| formula | symmetry | system | functional | remark | result |
|---|---|---|---|---|---|
| Al₂B₃As₃Sb₂ | Imm2 | (010)-oriented surface, 5.6 Å film | PBEsol | doubtful: the cells may differ in a second way, such as a distortion that only some of them made, so their differences needn't come from the stated change | work function 4.59 eV |
| Hf₂Nb₂SeS₃Te₄ | P1 | - | rVV10 | - | volume 25.9 Å³/atom |
| MgScRhPd | F-43m | (110) surface, 11.2 Å film | vdW-DF3-opt1 | - | work function 4.19 eV |
| K₅H₃F₂ | C2/m | (010)-oriented surface, 7.7 Å film | PBEsol | - | surface energy 0.34 J/m2 |